First-principles data

Compound & Symmetry & Functional & Result \\
\hline
KAg$_{2}$BaTe$_{4}$ & No. 107 & r2SCAN+rVV10 & total magnetic moment per atom 0.00 μ_B/atom \\
Lu2YMg3 & P4/mmm & r2SCAN meta-GGA & ρ$_{calc}$ 5.37 g/cm³; energy relative to competing phases 2 meV/atom; cohesive energy 3.05 eV per atom; electronic density of states at the Fermi level N(E$_{F}$) 0.97 per eV per atom \\
CsBiHf$_{2}$O$_{6}$ & No. 26 & r2SCAN meta-GGA & total magnetic moment per atom 0.00 μ_B/atom \\
K2Ag2TiS4 & P42/mcm & r2SCAN meta-GGA & total magnetic moment per atom 0.00 μ_B/atom \\